Calculated properties

amorphous InGaZnO4, O atom (bonded to 2 In and 2 Ga; to 1 In and 2 Ga without the defect; 3.62 Å from the defect) at an O vacancy (charge +2; the missing O was bonded to 2 Ga and 1 Zn; nearest metals Zn at 1.6 Å, Ga at 2.3 Å, Ga at 2.3 Å, Ga at 2.6 Å and Ga at 3.2 Å)
functional: HSE06 on r2SCAN geometries
remark: such values missed their lab check; a learned potential made the glass
electric quadrupole coupling constant C_Q of the O-17 nucleus: 4.83 MHz